formula & symmetry & system & method & remark & result \\
\hline
rhombohedral Mg2SrAs2O8 & R-3 & - & DFT-HSE06 & doubtful: it includes the strain energy of another functional's geometry & ΔHf -2.21 eV/atom \\
tetragonal Zn2HgCdS4 & I-42m & - & r2SCAN+D3(BJ) & - & lowest q = 0 optical phonon frequency ν_opt (minus sign if imaginary) 47.89 cm^-1; average high-frequency dielectric constant 6.160; orientationally averaged refractive index in the long-wavelength limit 2.482 \\
Ag2WS4 & I-42m & +2% uniaxial strain along [100] & rVV10 & - & mean atomic volume 24.9 Å3/atom \\
orthorhombic Zn3CdSe3Te & Pmm2 & ε = +2.4% along [010], all other strain components zero & DFT-HSE06 & - & calculated band gap 1.64 eV \\